First-principles data

m-NbLaO4, -1.6% uniaxial deformation along [001] by WC → energy relative to the unstrained cell 1.807 meV/atom, uniaxial stress, positive in tension -2.687 GPa
2H-AlN, under uniaxial strain of +1% in the [0001] direction, other dimensions fixed by revTPSS → energy relative to the unstrained cell 1.107 meV/atom, uniaxial stress, positive in tension 3.598 GPa
triclinic copper vanadium oxide (CuV2O6) (space group #2), +0.5% uniaxial deformation along [001] by MACE-MPA-0+D3(BJ) (machine-learned potential) → energy relative to the unstrained cell 0.054 meV/atom, uniaxial stress, positive in tension 0.261 GPa
tetragonal Al2GeTe (space group #122), +0.75% shear deformation between [100] and [001] by r²SCAN → energy relative to the unstrained cell 0.195 meV/atom, shear stress 0.311 GPa
TiMn2Ga (space group Fm-3m), +2.4% biaxial strain in the (001) plane by MACE-MPA-0 (machine-learned potential) → energy relative to the unstrained cell 8.085 meV/atom, mean in-plane stress, positive in tension 3.848 GPa
triclinic magnesium bismuth oxide (MgBi4O8) (space group #2), -2% isotropic strain within the (001) plane by PBEsol → energy relative to the unstrained cell 6.653 meV/atom, mean in-plane stress, positive in tension -3.636 GPa
Mg2CdHg4S7 (space group R3m), +1% biaxial strain in the (0001) plane by AM05 → energy relative to the unstrained cell 1.457 meV/atom, mean in-plane stress, positive in tension 0.929 GPa
monoclinic ordered AgGaS1.5Te0.5 (space group #5), +0.75% isotropic strain within the (010) plane by r²SCAN → energy relative to the unstrained cell 0.520 meV/atom, mean in-plane stress, positive in tension 0.472 GPa
monoclinic HfO2 (space group P21/c), +2% biaxial strain in the (010) plane, other dimensions held by PET-OMat-S (machine-learned potential) → energy relative to the unstrained cell 12.39 meV/atom, mean in-plane stress, positive in tension 8.139 GPa
PbO2 (space group I41/amd), +1.5% biaxial strain in the (100) plane by r²SCAN → energy relative to the unstrained cell 4.366 meV/atom, mean in-plane stress, positive in tension 2.808 GPa
monoclinic SbTe5 (space group #10), +3% (001) biaxial strain, out-of-plane dimension fixed by HSE06 → energy relative to the unstrained cell 13.89 meV/atom, mean in-plane stress, positive in tension 2.055 GPa
SiGe3 (space group R3m), +3% biaxial strain in the (0001) plane by Tersoff (force field) → energy relative to the unstrained cell 22.35 meV/atom, mean in-plane stress, positive in tension 5.177 GPa
Ga3B4P7 (space group I-4m2), -3% biaxial strain in the (100) plane by r²SCAN → energy relative to the unstrained cell 27.13 meV/atom, mean in-plane stress, positive in tension -9.924 GPa
rhombohedral AlSiS (space group #166), +1.5% isotropic strain within the (0001) plane by r²SCAN+rVV10 → energy relative to the unstrained cell 4.723 meV/atom, mean in-plane stress, positive in tension 2.346 GPa
Mg2SiO4 (space group P-3m1), +3.6% uniaxial strain along [11-20], other dimensions held by PBEsol → energy relative to the unstrained cell 6.676 meV/atom, uniaxial stress, positive in tension 5.347 GPa
CrB-type YGe (space group Cmcm), -3.6% uniaxial strain along [100] by PET-OMat-S (machine-learned potential) → energy relative to the unstrained cell 9.576 meV/atom, uniaxial stress, positive in tension -3.542 GPa
rhombohedral scandium indium sulfide (ScInS2) (space group #166), -1.5% (0001) biaxial strain, out-of-plane dimension fixed by PBEsol → energy relative to the unstrained cell 4.296 meV/atom, mean in-plane stress, positive in tension -2.025 GPa
tetragonal PdO, +3% uniaxial deformation along [001] by r²SCAN0 → energy relative to the unstrained cell 9.599 meV/atom, uniaxial stress, positive in tension 7.987 GPa
orthorhombic barium zinc oxide (BaZnO2) (space group #63), +1% isotropic strain within the (010) plane by PET-OMAD-S+D3(BJ) (machine-learned potential) → energy relative to the unstrained cell 1.585 meV/atom, mean in-plane stress, positive in tension 1.505 GPa
ZnTe (space group F-43m), +1.5% shear strain between [110] and [001] by OFR2 → energy relative to the unstrained cell 1.045 meV/atom, shear stress 0.493 GPa
rhombohedral ordered Cd0.4Mg0.6S0.4Te0.6 (space group #160), +2% isotropic strain within the (0001) plane by AM05 → energy relative to the unstrained cell 5.064 meV/atom, mean in-plane stress, positive in tension 1.399 GPa
trigonal barium zirconium lead oxide (Ba3Zr2PbO9) (space group #164), -2.25% isotropic strain within the (0001) plane by r²SCAN → energy relative to the unstrained cell 14.07 meV/atom, mean in-plane stress, positive in tension -6.771 GPa
GaInNAs (space group Pmn21), -2% biaxial strain in the (001) plane by PET-OMat-S (machine-learned potential) → energy relative to the unstrained cell 5.812 meV/atom, mean in-plane stress, positive in tension -2.416 GPa
rhombohedral ordered BeMgSe1.5Te0.5 (space group #160), +1% uniaxial deformation along [1-100] by PBEsol → energy relative to the unstrained cell 0.448 meV/atom, uniaxial stress, positive in tension 0.628 GPa
rhombohedral ordered In0.5Ga0.5S0.5Se0.5 (space group #160), -3% (0001) biaxial strain, out-of-plane dimension fixed by rev-vdW-DF2 → energy relative to the unstrained cell 16.54 meV/atom, mean in-plane stress, positive in tension -3.489 GPa
Al4P3As (space group P-4m2), +1.6% uniaxial strain along [100] by OFR2 → energy relative to the unstrained cell 1.867 meV/atom, uniaxial stress, positive in tension 1.966 GPa
tetragonal Ti-Co-Cu compound Ti3Co2Cu (space group #123), +1.5% isotropic strain within the (001) plane by PET-OMat-S (machine-learned potential) → energy relative to the unstrained cell 2.360 meV/atom, mean in-plane stress, positive in tension 1.855 GPa
scheelite-type WBaO4 (space group #88), +1.2% shear deformation between [110] and [001] by r²SCAN → energy relative to the unstrained cell 0.216 meV/atom, shear stress 0.343 GPa
MgZn5S4Se2 (space group P3m1), -2% biaxial strain in the (0001) plane by r²SCAN → energy relative to the unstrained cell 7.628 meV/atom, mean in-plane stress, positive in tension -2.975 GPa
monoclinic Zn4AsPN6 (space group #8), +2% isotropic strain within the (010) plane by PBEsol → energy relative to the unstrained cell 9.291 meV/atom, mean in-plane stress, positive in tension 6.723 GPa
rhombohedral cesium rubidium copper antimonide (Cs3Rb2CuSb2) (space group #166), +4.5% shear deformation between [0001] and [11-20] by PET-OMAD-S (machine-learned potential) → energy relative to the unstrained cell 1.828 meV/atom, shear stress 0.335 GPa
tetragonal ThNBr (space group #129), -1% isotropic strain within the (001) plane by PBEsol (remark: doubtful: it relaxed to a cell whose proportions differ from the given one's by over 8%) → energy relative to the unstrained cell 1.789 meV/atom, mean in-plane stress, positive in tension -1.379 GPa